Simulation summary

Task: estimate the r²SCAN + Boltzmann transport with a constant mean free path result for B4 V1 Y1 (Pbam) (DFT-r2SCAN optimised structure, c0 < a0 < b0) (remark: this method missed its lab check; the bands' parts of the mean Hall coefficient nearly cancel, so unequal scattering could change even its sign; so anisotropic that a polycrystal's value can lie far from the mean).
Answer: apparent carrier density 1/(e·abs(⟨RH⟩)) at 295 K 0.680 ×10²² cm⁻³ and μH/λ at 295 K (mean free path λ in nm) 2.13 cm2/V·s

Task: estimate the PBE0-D3(BJ)//ωB97X-D3(BJ) result for the gas-phase oxidative addition Mo(C6H6)(CO)2 + NH3 → MoH(C6H6)(NH2)(CO)2 (remark: the same calculation in ωB97M-V missed its lab check on activation energies).
Answer: ΔH‡(298 K) relative to separated reactants on the singlet surface 29.1 kJ/mol

Task: estimate the HSE06 on r²SCAN geometries result for an In atom (neighbours O at 2.08, 2.18, 2.19 and 2.22 Å; H at 1.76 Å; nearest metal In at 3.30 Å; 1.76 Å from the defect) at interstitial H (charge -1; as H on metal; nearest metals In at 1.8 Å, In at 2.0 Å, Ga at 2.8 Å, In at 3.1 Å and Zn at 3.2 Å) in non-crystalline In–Ga–Zn oxide with [In]:[Ga]:[Zn] = 2:2:1 (remark: such values missed their lab check, which had only other elements; a learned potential made the glass; usually not the lowest form at this charge; the sign means little, as η is near 1).
Answer: ¹¹⁵In NMR quadrupolar coupling parameter C_Q 373 MHz and electric field gradient asymmetry parameter 0.94

Task: estimate the r²SCAN+rVV10 result for the reaction PH3 → PH2* + H* (with the H going to the surface's O) on a-Al2O3 (7.2 OH/nm²) (1.11 nm² supercell) (remark: one patch of a glass that a learned potential made; other bonds change too; the slab has a lower form).
Answer: H–O separation at the saddle point for the bond that forms 1.17 Å, P–Al separation at the saddle point for the bond that forms 2.54 Å, dTS(P–H) of the bond cleaved in the reaction 1.87 Å, TS imaginary frequency (lower bound) 731 cm^-1 and zero-point vibrational energy (ZPVE) correction to the transition-state energy vs separated reactants -0.02 eV

Task: estimate the transition-state theory on r²SCAN+rVV10 result for the reaction Si-H* + MoO2Cl2 → Si-MoO2Cl* + HCl (ligand exchange on a hydrogen-ended surface) on dimerized Si(100)-(2×1), θ(H) = 1 ML, one H on every dimer atom (1.18 nm² surface cell) (remark: not checked against measurements).
Answer: log10 of the rate in s⁻¹ per unoccupied site for gas-phase reactant at 1 Torr crossing the barrier at 100 °C -10.7, log10 of the rate in s⁻¹ per unoccupied site for gas-phase reactant at 1 Torr crossing the barrier at 200 °C -8.2, log10 of the rate in s⁻¹ per unoccupied site for gas-phase reactant at 1 Torr crossing the barrier at 300 °C -6.5, log10 of the rate in s⁻¹ per unoccupied site for gas-phase reactant at 1 Torr crossing the barrier at 400 °C -5.3, log10(k/s⁻¹) from the adsorbed state at 100 °C -4.0 and log10(k/s⁻¹) from the adsorbed state at 200 °C -0.5

Q: What does r²SCAN+rVV10//rev-vdW-DF2 give for the reaction TaBr5* + H* → TaBr4* + HBr* on Si-terminated TaSi2(10-12) (remark: this method puts whole depositions too far uphill)?
A: The energy change of the surface reaction, each species adsorbed on its own is 0.82 eV.

Q: What does optB88-vdW//rev-vdW-DF2 give for Cl abstraction from SiCl3N(C(CH3)(NCH3))(CH3)* by the Si-terminated RhSi(011) surface (MnP-type, b < a < c) to give SiCl2N(C(CH3)(NCH3))(CH3)* and Cl* (remark: not checked against measurements; a lower, chelated state may have been missed)?
A: The energy change of the surface reaction, each species adsorbed on its own is -1.70 eV.

Q: What does PBEsol on HSE06 geometries give for a manganese-for-silicon substitution in 4H-SiC (P63mc) (4H polytype, charge -1, spin 2, on the quasi-cubic site of Si, about Cs symmetry, nucleus: Si with 4 C at 1.87 to 1.90 Å, 3.05 Å from the atom with the most spin)?
A: The ∫(ρ↑ − ρ↓) dV over the atom's Voronoi cell is 0.009 electrons.

Task: estimate the r²SCAN with HSE06 band edges result for interstitial As in beta-Si3N4 (P63/m) (remark: a lower state may be missing; a further charge may be stable).
Answer: lowest thermodynamically stable charge state -3 e

Q: What does r²SCAN+rVV10 give for wurtzite AlN with La on 16.7% of the cation sites, with the dopants filling adjacent basal planes in turn (stress-free, Al40La8N48 cell, uniform polarization reversal through the layered hexagonal structure) (remark: this method missed its lab check; real films switch at far lower fields)?
A: The intrinsic switching field from the maximum slope of the energy path, forward is 35.6 MV/cm and the backward intrinsic coercive field (maximum-slope estimate from the switching path) is 35.4 MV/cm.

Task: estimate the r²SCAN-D4/SMD//B3LYP-D4 result for Ge–Si bond cleavage in GeF3-SiH3 (a cluster model of SiGe) by HF in aqueous solution (1 M etchant, 3 more waters treated explicitly, associative channel) (remark: this method missed its lab check; ωB97M-V's barriers for Ge and SiGe are far above those from measured etch rates).
Answer: activation free energy at 25 °C (largest rise from the reactants or any earlier minimum) 151.0 kJ/mol and decadic logarithm of the Eyring–Polanyi rate per bond in s⁻¹ at 25 °C with etchant at 1 mol dm⁻³ -13.7

Task: estimate the HSE06+rVV10 on r²SCAN+rVV10 geometries result for one Ir atom on free-standing pristine monolayer h-BN, at 4% biaxial tension (remark: the same calculation in r2SCAN+rVV10 missed its lab check).
Answer: E_sheet + E_free atom − E_sheet+atom at the most stable site 1.29 eV and relative energy of the permeation transition state (reference: isolated atom) 2.42 eV

Q: What does DFT (PBEsol) give for a (001) superlattice of rutile TiO2 and ZrO2 (1 and 1 cation planes in turn, stress-free, space group Cmc21, the ideal rutile cell's axes a ≤ b) (remark: the same calculation in PBEsol on the r2SCAN+rVV10 structure missed its lab check)?
A: The clamped-ion permittivity ε∞,a is 5.70, the electronic dielectric constant ε∞ along b is 5.70 and the ε^∞_cc is 6.06.

Q: What does RPBE//r²SCAN+rVV10 give for the reaction Hf(NMe2)2* + F* + Ga(NMe2)3(g) → Hf(NMe2)3* + GaF(NMe2)2(g) at a top Hf atom (originally bonded to 6 F) on HfF4(100) surface (1.52 nm² surface cell) (remark: not checked against measurements; a state may be metastable)?
A: The reaction energy of the ligand uptake step is 1.92 eV.

Task: estimate the RPBE on PBEsol geometries result for Mo substituting for Ru at an ⟨a⟩-type edge dislocation on the prismatic plane in Ru (P63/mmc) (slip vector 1/3⟨11-20⟩, slip plane (1-100), dislocation line parallel to [0001], linear defect density 1 per 8.5 Å) (remark: the same calculation in r2SCAN missed its lab check in other metals).
Answer: binding energy to the dislocation (positive = attractive) 0.32 eV

Q: What does rev-vdW-DF2 give for atomic Cl on Rh(111)?
A: The change in zero-point energy upon adsorption is 0.03 eV, the Bader charge on the adsorbate (net) is -0.36 e, the adsorbate-induced work function change, one adsorbate per 1.01 nm² is -0.06 eV and the highest harmonic vibrational frequency of the adsorbate is 232 cm^-1.

Task: estimate the r²SCAN with half a core hole result for an O atom (neighbours In at 2.04 Å (which has 5 O), In at 2.08 Å (6 O), In at 2.09 Å (5 O)) in non-crystalline In–Ga–Zn oxide with [In]:[Ga]:[Zn] = 10:1:1 (defect-free, melt-quenched sample 4, broadened by 1 eV, energy scale aligned to the experimental peak of ZnO) (remark: not checked against measurements; a learned potential made the glass).
Answer: cross section at the 1st of 3 maxima in the O K-edge NEXAFS spectrum 0.98 Mb, oxygen K-edge photoabsorption cross section at peak 2 of 3 0.76 Mb and O K-edge XANES intensity at the top of peak 3 of 3 (as a cross section) 0.81 Mb

Q: What does ωB97M-V/SMD//B3LYP-D4 give for the aqueous cleavage of the Si-H bond of Si(OH)3-H by HF (3 further explicit waters, etchant at 1 mol/L, associative path) (remark: this method missed its lab check)?
A: The activation free energy at 25 °C (largest rise from the reactants or any earlier minimum) is 72.1 kJ/mol, the decadic logarithm of the Eyring–Polanyi rate per bond in s⁻¹ at 25 °C with etchant at 1 mol dm⁻³ is 0.2 and the decimal logarithm of the second-order Eyring rate coefficient per bond in dm³ mol⁻¹ s⁻¹ at 25 °C and infinite dilution is 0.2.

Q: What does HSE06 hybrid DFT give for O-deficient site (V_O) with 2 H added, close to the a-Al2O3/a-InGaZnO4 interface (z = 1.5 Å into amorphous InGaZnO4, with z = 0 at interface 1) (remark: one site in one model; the passivant doesn't stay bonded at the defect; this method missed its lab check)?
A: The A_iso(69Ga) of the atom with the highest spin population, q = +3 is 1568.4 MHz.

Q: What does B3LYP-D4/C-PCM give for the third transition state in the aqueous cleavage of the Si-O bond of Si(OPO(OH)2)(OSiH3)2-OSiH3 (a cluster model of SiO2) by H3PO4 (3 further explicit waters, etchant at 1 mol/L, associative path; at this point: Si-O breaks)?
A: The distance between the central Si and the leaving O is 2.156 Å and the absolute value of the imaginary frequency is 72 cm^-1.

Task: estimate the r²SCAN+rVV10//rev-vdW-DF2 result for tmeda adsorbed on Al/Co-terminated CoAl(110) (tmeda: tetramethylethylenediamine) (remark: the same calculation in rev-vdW-DF2 missed its lab check on binding energies; the slab's lower magnetic state isn't used).
Answer: harmonic-oscillator adsorption free energy at 10 Pa, 200 °C 0.08 eV, harmonic-oscillator adsorption free energy at 10 Pa, 300 °C 0.38 eV and harmonic-oscillator adsorption free energy at 10 Pa, 400 °C 0.67 eV

Task: estimate the r²SCAN+rVV10 result for tetrakis(dimethylamido)hafnium adsorbed on a full inhibitor layer of trimethoxy(propyl)silane (bound by Si(nPr)(OMe)3 + H* → SiC5H13O2* + CH4O; 2.0 per nm²), less one molecule per cell, on amorphous TiO2 with 4.1 OH per nm² (1.46 nm² cell) (remark: not checked against measurements; one patch of a glass that a learned potential made).
Answer: E_ads of the molecule (negative = bound) -0.92 eV

Q: What does r²SCAN-D4//ωB97X-D3(BJ) give for the gas-phase dissociative ionization e⁻ + WHF3 → WF3 + H⁺ + 2 e⁻ (remark: not checked against measurements; a ground state's spin is unsure)?
A: The Eth (thermochemical, 0 K) is 16.46 eV.

Q: What does optB88-vdW//rev-vdW-DF2 give for the reaction of adsorbed MoH with adsorbed H to give adsorbed Mo and adsorbed H2 on the (110) surface of molybdenum (remark: the same calculation in rev-vdW-DF2 missed its lab check; only an estimate, as no saddle converged)?
A: The activation energy relative to the separately adsorbed reactants is 0.99 eV.

Q: What does RPBE give for the asymmetric Σ75 grain boundary (3 -4 0)/(2 -11 10) (52.2°) of Cu (fcc) with N at the interface (lowest-energy configuration found, 4.17 solute atoms/nm²) (remark: not checked against measurements; the solute changed the boundary's structure)?
A: The mean solute segregation energy relative to the most stable bulk Cu site (negative for binding) is -0.62 eV.

Task: estimate the RPBE on r²SCAN+rVV10 geometries result for single Bi atom on a pristine 2D InSe sheet, one monolayer thick and freestanding (remark: the same calculation in r2SCAN+rVV10 missed its lab check).
Answer: E_sheet + E_free atom − E_sheet+atom at the most stable site -0.05 eV and relative energy of the permeation transition state (reference: isolated atom) 1.97 eV

Q: What does r2SCAN meta-GGA give for the 14 O atoms (those within 4 Å of the defect) at an O vacancy holding one H (charge +1; as H on metal; the missing O was bonded to 1 In and 3 Ga; nearest metals Ga at 2.0 Å, Ga at 2.3 Å, Ga at 2.4 Å, In at 2.5 Å and Ga at 3.7 Å) in amorphous InGaZnO4 (a-InGaZnO4) (remark: not checked against measurements; a learned potential made the glass; without the cell's charged background, about 0.2 eV higher per unit of positive charge)?
A: The average initial-state O 1s BE shift vs. the same atoms in the defect-free cell is 0.16 eV.

Task: estimate the optB88-vdW//rev-vdW-DF2 result for the reaction Co(tmeda)Cl2* → Co(CH3N(CH3)CH2CHN(CH3)CH3)Cl2* + H* on Si-terminated CoSi2(111) (tmeda: tetramethylethylenediamine) (remark: the same calculation in rev-vdW-DF2 missed its lab check; the path may rise further; the barrier may be too low, as DFT didn't follow the whole path; only an estimate, as no saddle converged).
Answer: activation barrier relative to the adsorbed reactant 1.53 eV and apparent activation barrier, referenced to the gas-phase reactant -0.47 eV

Task: estimate the detailed balance with unit sticking on RPBE//rev-vdW-DF2 result for SiH3F adsorbed on Si/Ti-terminated C54-TiSi2(131) (axes a < b < c) (remark: the same calculation in rev-vdW-DF2 missed its lab check on binding energies).
Answer: log10 of the thermal desorption rate constant k_des in s⁻¹ at 200 °C 10.3, log10 of the thermal desorption rate constant k_des in s⁻¹ at 300 °C 11.4 and log10 of the thermal desorption rate constant k_des in s⁻¹ at 400 °C 12.1

Q: What does DFT (PBEsol) give for Si on B's site in zinc-blende BP (F-43m) (charge +1)?
A: The onsite force constant Φii of the silicon atom along any direction is 22.3 eV/Å².

Q: What does HSE06 on r²SCAN geometries give for an In atom (bonded to 6 O; 3.59 Å from the defect) at an O vacancy (charge 0; the missing O was bonded to 1 In and 3 Zn; nearest metals In at 1.5 Å, Zn at 1.8 Å, Zn at 1.9 Å, Zn at 2.6 Å and Zn at 3.0 Å) in non-crystalline In–Ga–Zn oxide with [In]:[Ga]:[Zn] = 5:1:6 (remark: such values missed their lab check, which had only other elements; a learned potential made the glass)?
A: The ¹¹⁵In NMR quadrupolar coupling parameter C_Q is 250 MHz.

Task: estimate the r²SCAN on r²SCAN+rVV10 geometries result for a vacuum-separated HfO2 (100) slab containing 6 cation planes and constructed from the non-centrosymmetric orthorhombic structure (space group Pca2_1) (c as the polar axis, uptake of 1 HF per surface in a 25 Å² cell) (remark: not checked against measurements; sensitive to the arrangement of H).
Answer: unsigned vacuum potential jump ΔV_vac between opposite faces 0.00 eV